Calculated properties

amorphous In-Ga-Zn oxide (In:Ga:Zn = 4:2:3), In atom (bonded to 7 O; 3.71 Å from the defect) at an O vacancy holding one H (charge -1; as H on metal; the missing O was bonded to 2 In and 2 Zn; nearest metals Zn at 1.8 Å, Zn at 1.9 Å, In at 2.1 Å, In at 2.5 Å and Zn at 3.6 Å)
functional: r2SCAN meta-GGA
remark: not checked against measurements; a learned potential made the glass; it may ionize in a larger cell; metals trap two of the electrons, and in HSE06 such forms are almost never as stable as charge +1; without the cell's charged background, about 0.2 eV higher per unit of positive charge; with the core hole its sign may differ
initial-state ΔBE(In 1s) vs. the In mean in the defect-free film: 0.68 eV
initial-state indium 1s core-electron binding energy minus that of the same atom without the defect: -0.02 eV

a-InGaZnO4 cooled at a rate of 3 × 10¹² K/s, In atom (neighbours O at 2.05, 2.09, 2.13 and 2.26 Å; nearest metal Ga at 3.19 Å; 2.76 Å from the defect) at an O vacancy (charge +2; the missing O was bonded to 1 In and 2 Ga; nearest metals Ga at 2.4 Å, Zn at 2.7 Å, Ga at 2.7 Å, In at 2.8 Å and Zn at 2.8 Å)
functional: r2SCAN meta-GGA
remark: not checked against measurements; a learned potential made the glass; without the cell's charged background, about 0.2 eV higher per unit of positive charge; with the core hole its sign may differ
initial-state ΔBE(In 1s) vs. the In mean in the defect-free film: 1.12 eV
initial-state indium 1s core-electron binding energy minus that of the same atom without the defect: 0.45 eV